Computed values

Within vdW-DF-cx, a neutral Hf vacancy in Hf2ZrS6 [P-3m1] (36-atom cell, from the pure elements) (remark: doubtful: it includes the strain energy of another functional's geometry) is found to have an energy of formation of 9.10 eV.
Within r²SCAN, a neutral C vacancy in Si4GeC3 [P-43m, No. 215] (32-atom cell, μ_i = μ_i(pure element)) (remark: doubtful: it includes the strain energy of another functional's geometry) is found to have an energy of formation of -0.63 eV.
Within r²SCAN, a neutral Cd-on-Te antisite in PbCdTe2 [R-3m] (28-atom cell, from the pure elements) is found to have an energy of formation of 2.05 eV.
A neutral Sn vacancy in NiAs-type SnCu (supercell size: 32 atoms, chemical potential limit: Cu-rich) was studied in MACE-MPA-0 (machine-learned potential), where its energy of formation equals 1.37 eV.
A neutral Sn vacancy in Sn2SiGeO8 [Immm] (24-atom cell, from the pure elements) was studied in LAK (remark: doubtful: it includes the strain energy of another functional's geometry), where its energy of formation equals 11.45 eV.
A neutral Pt vacancy (next to 12 Pt) in OsPt4 [R-3m] (35-atom cell, Pt-rich) was studied in PBE+rVV10L (remark: doubtful: it includes the strain energy of another functional's geometry), where its energy of formation equals 0.99 eV.
A neutral W vacancy in a sheet of tungsten sulfide (WS2) (supercell size: 36 atoms, chemical potential limit: W-rich) was studied in r2SCAN+SOC (remark: doubtful: it includes the strain energy of another functional's geometry), where its energy of formation equals 6.65 eV.
Within r²SCAN, a neutral Li vacancy in ferroelectric LiNbO3 (40-atom cell, μ_i = μ_i(pure element)) is found to have an energy of formation of 5.62 eV.
Within GGA-PBEsol, a neutral Hg-on-S antisite in CdHgSSe [R3m, No. 160] (28-atom cell, μ_i = μ_i(pure element)) is found to have an energy of formation of 2.97 eV.
Within MACE-MPA-0 (machine-learned potential), a neutral Li interstitial in Ba2ZrTiO6 [Cm] (30-atom cell, from the pure elements) is found to have an energy of formation of 0.48 eV.
A neutral H interstitial in FeB-type TiB (supercell size: 32 atoms, chemical potential limit: B-rich) was studied in PET-OMAD-S (machine-learned potential), where its energy of formation equals -0.52 eV.
Neutral interstitial Ta in tantalum niobium carbide (Ta2Nb2C3) [R3m, No. 160] (28-atom cell, μ_i = μ_i(pure element)) was studied in r²SCAN (remark: doubtful: it includes the strain energy of another functional's geometry), where its energy of formation equals 9.40 eV.